Calculated properties

the bond-breaking step that turns adsorbed CH$_{2}$CNCH$_{2}$ into adsorbed CH$_{2}$NCCH plus hydrogen adatom on Ni/Si-terminated NiSi(111) was studied in harmonic transition-state theory on optB88-vdW//rev-vdW-DF2 (remark: the same calculation in rev-vdW-DF2 missed its lab check on barriers; the surface itself rearranges), where its log10 of the forward rate constant in s⁻¹ (200 °C) equals 3.6, its log10 of the forward rate constant in s⁻¹ (300 °C) equals 5.3 and its log10 of the forward rate constant in s⁻¹ (400 °C) equals 6.5.